Task: estimate the r²SCAN+rVV10 result for Na3Tl3CdCl8 (R-3m).
Answer: m$_{e}$* (∥ ab) 0.58 m_e and electron mass parallel to the c-axis 0.73 m_e

Task: estimate the DFT (r2SCAN) result for BaRhSnGe (P4/nmm, no. 129).
Answer: DOS(E$_{F}$) (with SOC) 0.38 per eV per atom

Q: What does DFT (r2SCAN) give for La$_{2}$NiGe$_{3}$ (P6/mmm, no. 191)?
A: The bulk modulus B$_{0}$ is 87 GPa.

Q: What does DFT (r2SCAN) give for Zr$_{6}$MnBi$_{2}$ (P$\bar{6}$2m, no. 189)?
A: The main component V$_{zz}$ of the EFG tensor at Mn is 2.55 ×10²¹ V/m², the Mn quadrupolar asymmetry parameter η$_{Q}$ is 0.07, the size of the Mn NMR quadrupolar coupling C$_{Q}$ is 20.4 MHz, the highest ν$_{NQR}$(Mn) is 6.11 MHz, the main component V$_{zz}$ of the EFG tensor at Bi is 6.06 ×10²¹ V/m² and the Bi quadrupolar asymmetry parameter η$_{Q}$ is 0.01.

Q: What does DFT (r2SCAN) give for MnFeZn$_{2}$ (I4/mmm, no. 139)?
A: The average Bader charge of Mn is 0.39 e, the average Bader charge of Fe is 0.00 e and the average Bader charge of Zn is -0.20 e.

Q: What does DFT (r2SCAN) give for LaCuAu4Al2 (R-3m)?
A: The DOS(E$_{F}$) (with SOC) is 0.35 per eV per atom.

Task: estimate the r²SCAN+rVV10 result for C$_{15}$H$_{15}$ClO$_{6}$ (P2$_{1}$, no. 4).
Answer: ΔH$_{f}$ -0.36 eV atom⁻¹

Task: estimate the DFT (r2SCAN) result for BaPtGa6 (P4/mmm).
Answer: modulus of elasticity in shear 36.9 GPa, modulus of elasticity 95.0 GPa, ν 0.29, density 7.72 g/cc, modulus of hydrostatic compression 74.5 GPa and A^U 0.10